Computed values

Compound	Space group	System	Theory	Remark	Result
TaPtSi	P6_3mc	-	r2SCAN+rVV10	-	electronic density of states near the Fermi level (within about 0.2 eV) 0.575 states/eV per atom
Ta3Mn	Cmmm	keeping the W3Mn lattice	HSE03	-	electronic density of states near the Fermi level (within about 0.2 eV) 0.672 states/eV per atom; ⟨vF⟩ 5.632 10⁵ m/s
Pt4Si3Ge	Pm	-3% uniaxial strain along [001], other dimensions held	r2SCAN meta-GGA	-	electronic density of states near the Fermi level (within about 0.2 eV) 0.219 states/eV per atom; strain-induced change in total energy 13.20 meV/atom; tension-positive uniaxial stress -9.450 GPa
Si4C3Ge	P-43m	at 8 GPa	TASK	-	electronic density of states near the Fermi level (within about 0.2 eV) 0.122 states/eV per atom
V2Pd3	I4/mmm	-	DFT (PBEsol)	-	electronic density of states near the Fermi level (within about 0.2 eV) 0.990 states/eV per atom; shear modulus (VRH average) 94.04 GPa; Hill Young's modulus EH 246.2 GPa; second-order elastic constant C11 395.5 GPa; second-order elastic constant C12 82.33 GPa; second-order elastic constant C13 163.0 GPa
MnAgF6	R-3	-	DFT-LDA	-	electronic density of states near the Fermi level (within about 0.2 eV) 0.682 states/eV per atom; spin polarisation near the Fermi level 96.89 %; highest spin moment of any atom 2.405 μ_B
W5Ag	Cmmm	biaxial ε∥ = -2%, (001) plane	r2SCAN+D3(BJ)+SOC	-	electronic density of states near the Fermi level (within about 0.2 eV) 0.596 states/eV per atom; strain-induced change in total energy 20.24 meV/atom; average in-plane stress (σxx + σyy)/2 (tensile > 0) -10.85 GPa
BaZnCd3	I4mm	-	DFT-LDA	-	electronic density of states near the Fermi level (within about 0.2 eV) 0.671 states/eV per atom
PdRhIn2	Fm-3m	on the lattice of PdNiIn2	OFR2	-	electronic density of states near the Fermi level (within about 0.2 eV) 0.508 states/eV per atom; ⟨vF⟩ 6.801 10⁵ m/s
BaInGe	P3m1	-	BEEF-vdW	-	electronic density of states near the Fermi level (within about 0.2 eV) 0.475 states/eV per atom; ⟨vF⟩ 5.367 10⁵ m/s
RhSi	P2_13	keeping the CoSi lattice	DFT (PBEsol)	-	electronic density of states near the Fermi level (within about 0.2 eV) 0.098 states/eV per atom
Zr4Si2CN	P-3m1	-	MS0	-	electronic density of states near the Fermi level (within about 0.2 eV) 0.344 states/eV per atom
PtCo2Si2	P4/mbm	-	r2SCAN+rVV10	-	electronic density of states near the Fermi level (within about 0.2 eV) 0.561 states/eV per atom
Lu2TeS	R3m	-	WC	doubtful: the average over energy may be far from the value at the Fermi level itself, and can even change the other way	electronic density of states near the Fermi level (within about 0.2 eV) 0.152 states/eV per atom
NbWSe2Te2	P3m1	-	optB88-vdW+SOC	-	electronic density of states near the Fermi level (within about 0.2 eV) 0.571 states/eV per atom
HfMoGe2	Imm2	-	DFT-LDA	-	electronic density of states near the Fermi level (within about 0.2 eV) 0.873 states/eV per atom; ⟨vF⟩ 2.372 10⁵ m/s
TiNb2Al2	P4/mbm	keeping the TiMo2Al2 lattice	HSEsol+SOC	-	electronic density of states near the Fermi level (within about 0.2 eV) 0.516 states/eV per atom
W3Si4	I4/mmm	[110], [001] shear strain component = +2.25%	DFT-LDA	-	electronic density of states near the Fermi level (within about 0.2 eV) 0.172 states/eV per atom
MgAgInSn	P3m1	-	r2SCAN meta-GGA	-	electronic density of states near the Fermi level (within about 0.2 eV) 0.272 states/eV per atom; ⟨vF⟩ 9.599 10⁵ m/s; directionally averaged bare plasma frequency 5.418 eV; ωp (basal plane) 5.501 eV; bare c-axis plasma frequency ωp,c 5.250 eV; directionally averaged resistivity–mean free path product 17.43 10⁻¹⁶ Ω m²
CoNiGe2Si2	R-3m	-	DFT (PBEsol)	-	electronic density of states near the Fermi level (within about 0.2 eV) 0.203 states/eV per atom; shear modulus (VRH average) 59.78 GPa; Hill Young's modulus EH 158.7 GPa; second-order elastic constant C11 244.4 GPa; second-order elastic constant C12 111.2 GPa; second-order elastic constant C13 106.5 GPa
Nb3Ir	Pm-3n	-	vdW-DF3-opt1	-	electronic density of states near the Fermi level (within about 0.2 eV) 0.708 states/eV per atom
B2 RuAl	Pm-3m	-	LAK	-	electronic density of states near the Fermi level (within about 0.2 eV) 0.790 states/eV per atom; ⟨vF⟩ 5.646 10⁵ m/s
ScPtCuIn	F-43m	on the lattice of ScPtPdIn	optB88-vdW	-	electronic density of states near the Fermi level (within about 0.2 eV) 0.560 states/eV per atom; ⟨vF⟩ 5.458 10⁵ m/s
ReIr3	P6_3/mmc	-	LDA (VWN)	doubtful	electronic density of states near the Fermi level (within about 0.2 eV) 0.793 states/eV per atom
W2RhAl	I4/mmm	keeping the W2RhCo lattice	r2SCAN meta-GGA	-	electronic density of states near the Fermi level (within about 0.2 eV) 0.654 states/eV per atom; ⟨vF⟩ 4.336 10⁵ m/s; directionally averaged bare plasma frequency 5.341 eV; ωp (basal plane) 5.944 eV; bare c-axis plasma frequency ωp,c 3.860 eV; directionally averaged resistivity–mean free path product 9.001 10⁻¹⁶ Ω m²
ScAu4In	Cmmm	-	BLYP	-	electronic density of states near the Fermi level (within about 0.2 eV) 0.371 states/eV per atom
CaZnGa2Al	I-4m2	+3% biaxial (001) strain at constant perpendicular cell length	HISS	-	electronic density of states near the Fermi level (within about 0.2 eV) 0.184 states/eV per atom; strain-induced change in total energy 16.35 meV/atom; average in-plane stress (σxx + σyy)/2 (tensile > 0) 4.184 GPa
TiV2Ru	F-43m	under an applied pressure of 3 GPa	WC	-	electronic density of states near the Fermi level (within about 0.2 eV) 1.137 states/eV per atom; ⟨vF⟩ 3.816 10⁵ m/s
Mn2N	P63/mmc	at 2 GPa	r2SCAN meta-GGA	-	electronic density of states near the Fermi level (within about 0.2 eV) 0.818 states/eV per atom
Zr2MoPt	Fm-3m	-	r2SCAN meta-GGA	-	electronic density of states near the Fermi level (within about 0.2 eV) 0.380 states/eV per atom; ⟨vF⟩ 4.416 10⁵ m/s; directionally averaged bare plasma frequency 3.709 eV; directionally averaged resistivity–mean free path product 18.54 10⁻¹⁶ Ω m²
Mg3AuCu2	P-3m1	-	r2SCAN meta-GGA	-	electronic density of states near the Fermi level (within about 0.2 eV) 0.280 states/eV per atom; directionally averaged bare plasma frequency 8.208 eV; ωp (basal plane) 8.233 eV; bare c-axis plasma frequency ωp,c 8.158 eV; directionally averaged resistivity–mean free path product 9.081 10⁻¹⁶ Ω m²; in-plane ρ0 × λ (⊥ c) 9.044 10⁻¹⁶ Ω m²
Hf2CrN3	Immm	+1.5% biaxial strain in the (001) plane	BLYP+SOC	-	electronic density of states near the Fermi level (within about 0.2 eV) 0.310 states/eV per atom; highest spin moment of any atom 2.462 μ_B; maximum on-site orbital magnetic moment (absolute value) 0.010 μ_B